formula & symmetry & case & method & remark & result \\
\hline
Al3Si7C8N2 & No. 115 & - & r²SCAN & - & ΔE_f -0.48 eV atom⁻¹ \\
Ti2Sb3S4 & No. 11 & - & r2SCAN+D4 & - & ΔE_f -0.98 eV atom⁻¹ \\
CoPt7 & No. 225 & neutral Co vacancy (V_Co) & r²SCAN & - & change in net spin moment caused by a single vacancy -3.94 Bohr magnetons \\
Ni2IrPt2AgAu(010) surface & No. 65 & slab: large & RPBE & - & E_ads(O) from RPBE 2.54 eV; energy of adsorption of OOH (GGA-RPBE) 4.34 eV; O adsorption energy minus OOH adsorption energy (RPBE) -1.80 eV \\
Ba3HfO5 & No. 140 & - & HSE & - & net magnetic moment μ 0.00 Bohr magnetons per atom \\
MgMo9Zn7Al18Ge(100) surface & No. 1 & - & r²SCAN & - & surface formation energy 1.56 J/m^2 \\
Al36IrB11N48 & No. 1 & - & r²SCAN & - & density 3.50 g/cm3; energy above the convex hull of competing phases 245 meV atom⁻¹; E_coh 5.82 eV atom⁻¹ \\
NiPd3Cu2In2 & No. 69 & - & r²SCAN & - & modulus of rigidity (G) 61 GPa; E-modulus 162 GPa \\
CsWMoO6F(001) surface & No. 1 & - & r2SCAN+rVV10 & - & surface formation energy 0.24 J/m^2 \\
NdAlO3 & No. 74 & - & HSE & 4f levels left out & theoretical lowest direct bandgap 5.26 eV \\
SrTa2O6 & I4/mmm & element: Cu & the filling of voids (r2SCAN) & - & number of Cu atoms inserted per formula unit 2 \\
La9C48O8 & No. 164 & - & r2SCAN+rVV10 & - & cell volume per atom 11.0 Å³/atom \\